First-principles data

- trigonal SrMoF6 in P312, neutral Li interstitial (Li_i), simulation box of 24 atoms: HSE06 hybrid DFT calculated max. energy gap near EF 3.984 eV, calculated HOMO-LUMO energy gap ΔEHL 0.000 eV, net μ_spin per cell 7 μ_B, maximum local spin moment 1.506 μ_B
- covellite cupric sulfide in P63/mmc, neutral Cu vacancy (V_Cu) (4-fold site), supercell size: 36 atoms, chemical potential limit: S-rich: HSE06 hybrid DFT (remark: doubtful: it includes the strain energy of another functional's geometry) defect formation energy 0.8 eV
- hexagonal CuAl5 in P-6m2, neutral antisite Cu on the Al sublattice (Cu_Al) (site 2 of 3), simulation box of 24 atoms: r2SCAN meta-GGA average outward breathing displacement of the defect's nearest neighbours -0.026 Å, greatest distance moved by any host atom 0.062 Å
- stibnite antimony(III) sulfide, Sb-site B (B_Sb) (3-fold site), 1 in every 24 substituted: r2SCAN+rVV10+SOC (remark: doubtful: it includes the strain energy of another functional's geometry) substitutional energy 0.4 eV
- rhombohedral Sr3RuO6 in R-3, neutral O vacancy (V_O) (site 2 of 2), simulation box of 40 atoms: HSE06 hybrid DFT density of electronic states g(E) within roughly 0.4 eV on either side of the Fermi level 0.075 states/eV per atom, spin polarization ratio near the Fermi energy 97.89 %, net μ_spin per cell 10 μ_B, maximum local spin moment 1.845 μ_B
- hexagonal Ni6In2BiSb in P-6m2, neutral In vacancy (V_In), simulation box of 30 atoms: r2SCAN+SOC density of electronic states g(E) within roughly 0.4 eV on either side of the Fermi level 0.699 states/eV per atom
- orthorhombic Fr3MnO4 in Imm2, O-site Cl (Cl_O) (6-fold site), 1 in every 16 substituted: r2SCAN+rVV10 net μ_spin per cell 9 μ_B, maximum local spin moment 2.312 μ_B
- monoclinic MnBiS2Br in C2/m, (100) surface plane, 6.2 Å thick layer: DFT (PBEsol) (remark: not the ground state) electron work function 3.8 eV